DFT-r2SCAN gives Ga-site Al neighboring a Ga-site vacancy in α-GaN (charge -1, C1 symmetry, local vibrational mode: the 2nd highest of 5, in a phonon gap) (remark: its lab check passed, but had no case like this) an isotopic shift in harmonic frequency on replacing ¹⁴N with ¹⁵N at a site 1.81 Å from the defect's Al of -5.9 1/cm.
DFT-r2SCAN gives O-site N neighboring an Y-site vacancy in bixbyite Y$_{2}$O$_{3}$ (charge +2, C1 symmetry, local vibrational mode: the 2nd highest of 3, an asymmetric O-N-O stretch) (remark: its lab check passed, but had no case like this) a harmonic ¹⁴N → ¹⁵N isotope shift for the defect N atom of -26.0 1/cm and a Δω$_{harm}$ (¹⁶O → ¹⁸O at an O site 1.27 Å from the defect N) of -18.9 1/cm.